Computed values

| Crystal | Space group | Case | Functional | Mean density of states in a window of roughly ±0.4 eV centred on EF [states/eV per atom] |
|---|---|---|---|---|
| Ca2Pt4CuGe3 | P-4m2, tetragonal | neutral copper antisite on the germanium site (4-fold site), periodic cell with 30 atoms | r²SCAN | 0.446 |